According to HSE06+D3, LiH3S2 (C2/m) has a calculated band gap of 5.2 eV. At the DFT (r2SCAN) level, ordered In<sub>0.6</sub>Ga<sub>0.4</sub>P<sub>0.4</sub>Sb<sub>0.6</sub> (#160) (ε_[0001] = -0.5%, uniaxial) shows an atomic volume of 29 Å³ per atom.